Simulation summary

Calculations on an O atom (in C2H6ClO3Si; bonded to O and Si) of the adsorbed product of the step O-SiMe2Cl* + O3 → O-SiMeCl(OOOMe)* (earlier: SiMe2Cl2 binds at O-H and loses Cl as HCl) on α-cristobalite SiO<sub>2</sub>(101) surface with 4.9 single silanol groups per nm² (adsorption density 0.61 nm⁻²) with r2SCAN ΔSCF on r2SCAN+rVV10 geometries (remark: not checked against measurements; the product may have lower forms) yield an initial-state part of the O 1s shift (relative to O bonded to O in gaseous O3) of -1.23 eV. Calculations on an O atom (bonded to C and Si) of intact adsorbed Si(OEt)4 on distorted, bare (100) slab of cubic TaN (adsorption density 0.65 nm⁻²) with r2SCAN ΔSCF on r2SCAN+rVV10 geometries (remark: not checked against measurements; the thin slab distorts; the surface is metastable, as it has a lower form; the slab is probably too thin, so it may be 0.4 eV off) yield an initial-state part of the O 1s shift (relative to O bonded to C and Si in gaseous Si(OEt)4, after adding the adsorbate-free surface's work function) of 0.93 eV. With r2SCAN ΔSCF on r2SCAN+rVV10 geometries, we obtain for a surface O atom (bonded to 2 La, and to Zr of the adsorbate; 0.1 Å below the adsorbate-free surface's top heavy atom; one of 2 alike) beside the adsorbed product of the step O-H* + O-Zr(NMe2)3* → (O)2Zr(NMe2)2* + HNMe2 (earlier: Zr(NMe2)4 binds at O-H and loses NMe2 as HNMe2) on hydroxylated (0001) surface of hexagonal La<sub>2</sub>O<sub>3</sub> with 10.0 OH groups per nm² (adsorption density 0.83 nm⁻²) (remark: its lab check passed, but had no case like this; one of several forms of this termination; the surface is metastable, as it has a lower form; the substrate's O line converged slowly; the product may have lower forms) an initial-state part of the O 1s shift (relative to the substrate's own line) of 0.15 eV. With r2SCAN ΔSCF on r2SCAN+rVV10 geometries, we obtain for an O atom (in a molecule with no bond to the surface; bonded to C; accepting 2 H bonds from O) of intact adsorbed acetone on Si(100)-(2×1), with one OH and one H on each dimer, and every OH on the same side of the row (coverage 0.85 per nm²) (remark: not checked against measurements; the surface is metastable, as it has a lower form; at best metastable, as a reacted form is lower) an initial-state part of the O 1s shift (relative to O bonded to C in gaseous acetone) of 1.77 eV. Calculations on an O atom (bonded to 1 H at 0.98 Å and 2 Ga at 1.86 to 1.90 Å; bonded to the added H; 4.2 Å into the amorphous InGaZnO4 from the interface) at a Ga vacancy with added 2 H (charge +2; spin moment 1 μB; 2.3 Å into the amorphous InGaZnO4 from the interface) in a stack of amorphous HfO<sub>2</sub> on an amorphous InGaZnO<sub>4</sub> substrate with PBEsol ΔSCF on HSE06 geometries (remark: atoms' shifts narrowly missed their lab check; one small model of the interface; includes a wider rearrangement of the stack; atoms move off their sites) yield an initial-state part of the O 1s shift (relative to the mean line inside the amorphous InGaZnO4 without the defect) of 0.92 eV and a final-state (screening) part of the O 1s shift (relative to the mean line inside the amorphous InGaZnO4 without the defect) of 0.94 eV. Calculations on an O atom (in HO2; bonded to H and O, and to Ti of the surface; donating an H bond to O) of the adsorbed product of the step OH* + H2O2 → OOH* + H2O on anatase TiO<sub>2</sub>(001) hydroxylated to 4.7 terminal OH groups/nm² (adsorption density 0.78 nm⁻²) with r2SCAN ΔSCF on r2SCAN+rVV10 geometries (remark: the real surface's full reconstruction is left out; the product may have lower forms) yield an initial-state part of the O 1s shift (relative to the substrate's own line) of 2.35 eV. With PBEsol ΔSCF on HSE06 geometries, we obtain for an O atom (bonded to 2 Si at 1.61 to 1.64 Å with an angle of 147°; 2.4 Å from the defect's centre; 0.6 Å into the amorphous Si4O5N2 from the interface) at a regular Si-Si bond with added F (charge 0; spin moment 1 μB; 0.9 Å into the Si from the interface) in a stack of Si<sub>4</sub>O<sub>5</sub>N<sub>2</sub>-covered Si(001) (remark: atoms' shifts narrowly missed their lab check; one small model of the interface; a bond of the stack has broken) an initial-state part of the O 1s shift (relative to the mean line inside the amorphous Si4O5N2 without the defect) of -0.08 eV and a final-state (screening) part of the O 1s shift (relative to the mean line inside the amorphous Si4O5N2 without the defect) of -0.72 eV. Calculations on a surface O atom (bonded to Zn, and to Cl of the adsorbate; 0.7 Å above the adsorbate-free surface's top heavy atom) beside reacted ClF3 (split into ClF2 (on O and Zn) and F (on Zn)) on hydroxylated wurtzite ZnO(0001), with 5.6 bridging OH per nm² (coverage 0.92 per nm²) with r2SCAN ΔSCF on r2SCAN+rVV10 geometries (remark: its lab check passed, but had no case like this; the slab has an unscreened polarization field; the slab's own field lowers the top's lines by roughly 0.2 eV against the substrate's; other products may be lower) yield an initial-state part of the O 1s shift (relative to the substrate's own line) of 2.24 eV. With PBEsol ΔSCF on HSE06 geometries, we obtain for an O atom (bonded to 2 Si at 1.63 Å with an angle of 131°; 2.2 Å from the defect's centre; 0.8 Å into the 4H-SiC from the interface) at a Si vacancy (charge -1; spin moment 1 μB; 2.2 Å into the 4H-SiC from the interface) in a stack of SiO<sub>2</sub>/4H-SiC(11-20) interface (remark: atoms' shifts narrowly missed their lab check; one small model of the interface; includes a wider rearrangement of the stack; atoms move off their sites; includes this model's interface dipole) an initial-state part of the O 1s shift (relative to the mean line inside the amorphous SiO2 without the defect) of -0.41 eV and a final-state (screening) part of the O 1s shift (relative to the mean line inside the amorphous SiO2 without the defect) of -0.95 eV. With r2SCAN ΔSCF, we obtain for a defect pair of Al incorporated on the Y sublattice and interstitial O in cubic Y<sub>2</sub>O<sub>3</sub> (charge +2, on the Y site with 6 O at 2.25 to 2.33 Å, atom: O with 2 O at 1.46 to 1.47 Å and 1 Al at 1.93 Å, part of the defect) (remark: such values missed their lab check) an initial-state part of the O 1s shift (relative to the perfect crystal) of 6.76 eV. With r2SCAN ΔSCF on r2SCAN+rVV10 geometries, we obtain for an O atom (bonded to H and O) of intact adsorbed H2O2 on clean In<sub>0.5</sub>Ga<sub>0.5</sub>As(110) (adsorption density 0.69 nm⁻²) (remark: not checked against measurements; the alloy is an ordered stand-in; at best metastable, as a reacted form is lower) an initial-state part of the O 1s shift (relative to O bonded to H and O in gaseous H2O2) of 0.69 eV. With r2SCAN ΔSCF on r2SCAN+rVV10 geometries, we obtain for an O atom (bonded to C, and to 2 Hf of the surface) of intact adsorbed Cr(CO)6 on monoclinic HfO<sub>2</sub>(-111) hydroxylated to 2.3 bridged and 2.3 terminal OH groups/nm² (adsorption density 0.76 nm⁻²) (remark: not checked against measurements; a bond of the surface opens) an initial-state part of the O 1s shift (relative to O bonded to C in gaseous Cr(CO)6) of -1.83 eV. Calculations on an O atom (bonded to 2 Si at 1.62 to 1.68 Å with an angle of 116°; 3.0 Å from the defect's centre; 0.4 Å into the amorphous SiO2 from the interface) at a Ge dangling bond (backed by two Si and one Ge) (charge 0; spin moment 1 μB; 1.4 Å into the Si0.75Ge0.25 from the interface) in a stack of SiO<sub>2</sub> film on a relaxed Si<sub>0.75</sub>Ge<sub>0.25</sub>(001) substrate with PBEsol ΔSCF on HSE06 geometries (remark: atoms' shifts narrowly missed their lab check; one small model of the interface; the alloy is an ordered stand-in) yield an initial-state part of the O 1s shift (relative to the same atom without the defect) of 0.01 eV and a final-state (screening) part of the O 1s shift (relative to the same atom without the defect) of -0.04 eV. Calculations on an O atom (in C5CrO5; bonded to C; 2.4 Å above the adsorbate-free surface's top heavy atom; one of 4 alike) of the adsorbed product of the step Cr(CO)6 → Cr(CO)5* + CO on (0001) surface of β-Si<sub>3</sub>N<sub>4</sub> with NH<sub>2</sub> and NH coverages of 6.0 and 6.0 nm⁻² (adsorption density 0.67 nm⁻²) with r2SCAN ΔSCF on r2SCAN+rVV10 geometries (remark: not checked against measurements; the product may have lower forms) yield an initial-state part of the O 1s shift (relative to O bonded to C in gaseous Cr(CO)6) of -1.62 eV.